{"formula": "tetragonal TaAs2 (tantalum diarsenide)", "sg": "I4/mmm", "case": "(001)-oriented surface, 8.5 Å film", "xc": "r²SCAN+SOC", "remark": "doubtful: it includes the strain energy of another functional's geometry", "surface energy [J/m^2]": 0.4}
{"formula": "TiCoGe", "sg": "Pnma", "case": "(100) surface, 9.2 Å film", "xc": "r²SCAN+rVV10", "surface energy [J/m^2]": 2.5}